Within GGA-PBE, Cl substituting for O (next to 2 W) in WReO6 (P4/mmm) (4.17% Cl) is found to have a density of electronic states g(E) within roughly 0.4 eV on either side of the Fermi level of 0.215 states/eV per atom.
Zr substituting for Hf (site 1 of 2) in Hf2Ti2NbN5 (R3m) (25% Zr) was studied in r2SCAN meta-GGA, where its density of electronic states g(E) within roughly 0.4 eV on either side of the Fermi level equals 0.370 states/eV per atom.
Within GGA-PBE, the BaAlSiH(11-20) surface (P3m1, no. 156) (8.6 Å thin film) is found to have a conduction band minimum below the vacuum level of 3.31 eV.
The (110) surface of FePtNi2 (Pmmm) (4.1 Å film) was studied in EAM (force field), where its surface energy σ equals 2.22 J m⁻².
The point defect N_C (site 4 of 5) in SiC (P3m1, no. 156) (5% N substitution) was studied in HSE06 hybrid DFT, where its calculated width of the largest electronic gap close to E_F equals 2.031 eV and its calculated energy separation between the highest filled and lowest empty states equals 0.000 eV. Measurements on undoped SiC (hexagonal, P63mc) find a band gap of 3.26 eV.
Ga substituting for Mg (site 1 of 3) in PbMg3Se2Te2 (R3m) (1 in 12) was studied in GGA-PBE, where its unit-cell edge length a equals 4.167 Å, its unit-cell edge length c equals 41.36 Å, its average nearest-neighbor distance at the 6-coordinate dopant site equals 2.909 Å and its change in average atomic volume equals 0.134 %.
Within RPBE, the InAlO3(0 1 0) surface (Cc, no. 9) (12.1 Å thin film) (remark: doubtful: it includes the strain energy of another functional's geometry) is found to have a surface energy σ of 1.10 J m⁻².
Si4GeC3 (P-43m, no. 215) was studied in RPBE (remark: doubtful: it includes the strain energy of another functional's geometry), where its mixing energy relative to SiC and SiGe in the F-43m structure equals 405.2 meV atom⁻¹.